According to harmonic transition-state theory on optB88-vdW//rev-vdW-DF2, the elementary step N2H4* → NH2NH* + H* on C2H5-covered Ru(10-15) with 5.9 preadsorbed C2H5 per nm² (slab cell with a surface area of 1.35 nm²) (remark: the same calculation in rev-vdW-DF2 missed its lab check on clean surfaces' barriers; the layer has a lower arrangement that the search missed; the barrier may be too high, as the path starts above the reactants' lowest state; the search may have missed a lower arrangement of the layer; any barrier to entering the layer is left out) has a log10 of the reaction probability per collision from the gas (300 °C, if the layer doesn't block it) of -2.9.

At the harmonic transition-state theory on rev-vdW-DF2 level, the elementary step HCOOH* → COOH* + H* on the Rh(111) surface precovered by 2.5 Me-amd nm⁻² (1.57 nm² cell, Me-amd: N,N'-dimethylacetamidinate) (remark: this method missed its lab check on clean surfaces' barriers; the barrier may be too high, as the path starts above the reactants' lowest state; any barrier to entering the layer is left out) shows a log10 of the reaction probability per collision from the gas (300 °C, if the layer doesn't block it) of -0.2.

At the harmonic transition-state theory on RPBE//rev-vdW-DF2 level, Mo(CH2CHCH2)4* → Mo(CH2CHCH2)3* + CH2CHCH2* on Mo(110) with 2.9 CH2CHCH2/nm² preadsorbed (slab cell with a surface area of 1.75 nm²) (remark: the layer rearranges into a higher form than its reference, and a lower one may exist; the search may have missed a lower arrangement of the layer; any barrier to entering the layer is left out; no saddle, and the path may rise further; may be too fast, as any rise to the separated fragments isn't counted) shows a log10 of the reaction probability per collision from the gas (300 °C, if the layer doesn't block it) of -14.2.

At the harmonic transition-state theory on optB88-vdW//rev-vdW-DF2 level, the reaction Ir(MeCp)(chd)* → Ir(MeCp)* + chd* on Ir(111) precovered with 5.6 CO per nm² (1.61 nm² cell, chd: 1,3-cyclohexadiene) (remark: the same calculation in rev-vdW-DF2 missed its lab check on clean surfaces' barriers; any barrier to entering the layer is left out; DFT didn't follow the whole path; may be too fast, as any rise to the separated fragments isn't counted) shows a log10 of the reaction probability per collision from the gas (300 °C, if the layer doesn't block it) of -1.9.